Simulation summary

Within DFT-LDA, Pb(Ga) in hexagonal TlGaSSe in P-6m2 (25% Pb) is found to have a calculated HOMO-LUMO gap of 0.000 eV.

Li3Zr2Ir3B in R3m was studied in DFT-LDA (remark: doubtful), where its density of states N(E) averaged over approximately E_F ± 0.4 eV equals 0.484 states/eV per atom.

Within AM05, the (11-20) surface of RuPdSi4 in R-3m (4.0 Å film) (remark: doubtful: the run may have ended in a false, metastable or unconverged electronic or spin state) is found to have a density of states N(E) averaged over approximately E_F ± 0.2 eV of 0.578 states/eV per atom.

Within PBE0@PBE, a sheet of HfZr3Se8 in P-3m1 (1 layer) is found to have a calculated direct band gap of 1.918 eV.

Within GGA-PBEsol, C(N) (site 7 of 8) in monoclinic GeSi₅N₈ in Pm (6.25% C) is found to have a M_tot per cell of 0.999 μB and a largest single-site spin moment (m_max) of 0.341 μB.

Within GGA-PBE, a (001)-oriented surface of monoclinic Nb₃Mo₄ in C2/m (7.1 Å film) is found to have a WF of 3.65 eV.

Within GGA-PBE, a (111)-oriented surface of Cu3Au-type HfRh₃ (6.8 Å film) is found to have a WF of 4.65 eV.

Within GGA-PBEsol, a (100)-oriented surface of orthorhombic TaNbP₂ in Imm2 (10.0 Å film) is found to have a surface formation energy of 3.03 J m-2.

Within MACE-MPA-0 (machine-learned potential), the (010) surface of TiPdSi2 in Pmc21 (14.3 Å film) is found to have a surface formation energy of 1.36 J m-2.

monoclinic Os₂CrFeSb₆As₂ in Cm was studied in GGA-PBE (remark: doubtful), where its density of states N(E) averaged over approximately E_F ± 0.4 eV equals 0.313 states/eV per atom, its spin polarization near the Fermi level equals 5.72 % and its largest single-site spin moment (m_max) equals 3.094 μB.

The (100) surface of Ga3AsP2 in Cmc21 (11.6 Å film) was studied in HSE06@PBE, where its EA equals 3.64 eV.

Neutral V(Ga) (site 1 of 5) in trigonal Ga₅AlAs₆ in P3m1 (48-atom cell, from the pure elements) was studied in PET-OMat-S+D3(BJ) (machine-learned potential), where its formation energy equals 2.87 eV.